According to PBEsol on rescaled r²SCAN geometries, a free-standing 1.28 nm thick (0001) film of WC in P-6m2 (9 atomic layers, both faces W-terminated, with 6.8 H atoms/nm² adsorbed in an ordered layer on the top face, 300 K, current along [11-20]) (remark: not checked against measurements) has a ballistic Landauer conductance per width of 6.97 G₀/nm, a ballistic conductance per unit area of 0.425 ×10¹⁵ S/m², a ballistic conductance per unit area normalised by its bulk value of 1.40, a (σ/τ)/(σ/τ)_bulk at equal constant τ of 1.16 and a ballistic conductance ratio G/G_clean (same crystallographic direction) of 0.998.